Computed values

Ni(CO)4_ad on the NiSi(111) facet terminated by both Ni and Si in the presence of 7.8 preadsorbed nickel atoms per nm² (supercell area of 1.16 nm²) was studied in rev-vdW-DF2 (remark: an adsorbed state may be short-lived; it may split as it lands), where its shortest nickel-nickel bond from adsorbate to surface equals 2.52 angstrom, its d(C_ads–Ni_surf), shortest equals 1.86 angstrom, its d(O_ads–Ni_surf), shortest equals 2.10 angstrom, its longest nickel-carbon bond length in the adsorbate equals 1.96 angstrom and its longest carbon-oxygen bond length in the adsorbate equals 1.20 angstrom.